Calculated properties

We ran r²SCAN on Ba3MoSe5 (barium molybdenum selenide) (P-62m) and found that its volume is 28.2 Å³/atom.
We ran r²SCAN+U on Lu2NiO4 (lutetium nickel oxide) (Pnma) (remark: the magnetic order is undecided) and found that its total magnetic moment per atom is 0.00 Bohr magnetons per atom.
We ran r²SCAN+rVV10 on Ba3Zr2S7 (P42/mnm) and found that its bulk modulus K is 66 GPa.
When intermetallic Ti2VZn (P42/mmc) is calculated with r²SCAN, the formation energy is -0.10 eV per atom.
When SrScZrAs3 (strontium scandium zirconium arsenide) (P21/m) is calculated with SCAN, the total magnetic moment per atom is 0.00 Bohr magnetons per atom.
We ran r²SCAN on GaNbO3 (gallium niobium oxide) (R-3) and found that its mass per unit volume is 4.22 g cm⁻³, its energy above the convex hull of competing phases is 184 meV per atom and its cohesive energy (E_coh) is 5.76 eV per atom.
We ran r²SCAN on NiPd5 (P4/mmm) and found that its volume is 14.3 Å³/atom.
When Cr6B (chromium boride) (R-3m) is calculated with r²SCAN, the total magnetic moment per atom is 0.00 Bohr magnetons per atom.
When LaRh (Cmcm) is measured, the formation enthalpy is -113 kJ/mol (298 K, high temperature calorimetry). We ran r²SCAN on intermetallic LaRh (P63/mmc) and found that its formation energy is -0.67 eV per atom.
We ran r²SCAN on NbZrO3N (P21) and found that its total magnetic moment per atom is 0.00 Bohr magnetons per atom.
We ran r²SCAN on Re2C (rhenium carbide) (P63/mmc) and found that its shear modulus of elasticity is 282 GPa and its elastic modulus (E) is 693 GPa.
When NiAlO4H2 (Pmc21) is calculated with r²SCAN+U (remark: the magnetic order is undecided), the site magnetic moment (max.) is 1.00 μB, the saturation magnetic polarisation J_s is 0.00 T and the lowest energy among non-FM spin configurations, referenced to FM is -1 meV per magnetic atom.
When HfZrCo4Si2 (hafnium zirconium cobalt silicide) (P4/mmm) is calculated with r²SCAN, the formation energy is -0.56 eV per atom.
When CsLiMgH4 (cesium lithium magnesium hydride) (I4/mmm) is calculated with r²SCAN, the mass per unit volume is 2.84 g cm⁻³, the energy above the convex hull of competing phases is 80 meV per atom and the cohesive energy (E_coh) is 2.20 eV per atom.
When La2CoSb3 (lanthanum cobalt antimonide) (Pnma) is calculated with r²SCAN+rVV10, the total magnetic moment per atom is 0.00 Bohr magnetons per atom.
We ran r²SCAN on the (11-20) surface of Sc2O3 (R-3c) and found that its surface energy σ is 1.67 J m-2.
As measured, AlP (zincblende, F-43m) has a band gap of 2.41 eV (300 K, indirect). When AlP (Pbam) is calculated with LAK, the calculated electronic band gap is 2.63 eV.
When MnFe2GaN4 (manganese iron gallium nitride) (I-4) is calculated with r²SCAN, the mass per unit volume is 5.41 g cm⁻³, the cohesive energy (E_coh) is 4.59 eV per atom and the density of states at the Fermi energy is 0.213 per eV per atom.
We ran r²SCAN on SrW5Si (strontium tungsten silicide) (I4/mmm) and found that its total magnetic moment per atom is 0.00 Bohr magnetons per atom.
When TiVO3 (R3c) is calculated with HSE, the calculated min. direct gap is 1.84 eV, the mass per unit volume is 4.74 g cm⁻³ and the energy above the convex hull of competing phases is 21 meV per atom.
We ran r²SCAN on YRhB2O6 (C2/c) and found that its mass per unit volume is 5.33 g cm⁻³, its energy above the convex hull of competing phases is 47 meV per atom and its cohesive energy (E_coh) is 6.42 eV per atom.
We ran r²SCAN on Cu5AlO4 (P-1) and found that its formation energy is -1.16 eV per atom.
When a (130) slab of BaCuTiTe3 (barium copper titanium telluride) (Cmcm) is calculated with GGA-PBEsol, the surface energy σ is 0.37 J m-2.
We ran r²SCAN on intermetallic MoMn4Fe3 (R-3m) and found that its formation energy is 0.18 eV per atom.
We ran r²SCAN on GdS2 (P21/c) and found that its spin-spiral stabilization energy relative to the most stable collinear configuration is 0.0 meV per magnetic atom, its spin-spiral turn angle between the closest neighbors that turn, measured from collinear alignment is 0.00 ° and its spin-spiral twist rate q is 0 ° per nm.
When NaCdAs (sodium cadmium arsenide) (P4/nmm) (compare: structure) is calculated with PBEsol against the same structure relaxed again, the E − E_ref (PBEsol, ref: lower-energy structure in the trial report) is 20 meV per atom.
We ran r²SCANh on Ag2(BF4)F2 (Pm) and found that its calculated electronic band gap is 1.00 eV.
We ran r²SCAN+rVV10 on K2NaAs (potassium sodium arsenide) (P63/mmc) and found that its mass per unit volume is 2.31 g cm⁻³, its energy above the convex hull of competing phases is -22 meV per atom and its cohesive energy (E_coh) is 2.03 eV per atom.
We ran r²SCAN on Mn2Al9 (P21/c) and found that its total magnetic moment per atom is 0.00 Bohr magnetons per atom.
When CrIrSi2 (chromium iridium silicide) (P21) is calculated with r²SCAN, the site magnetic moment (max.) is 1.09 μB, the saturation magnetic polarisation J_s is 0.23 T, the magnitude of the spin polarization at the Fermi level is 75 % and the lowest energy among non-FM spin configurations, referenced to FM is 10 meV per magnetic atom.
We ran r²SCAN on Mg4TaN4 (C2/m) and found that its formation energy is -1.07 eV per atom.
We ran r²SCAN on TiIn2C (titanium indium carbide) (P4/nmm) and found that its formation energy is -0.34 eV per atom.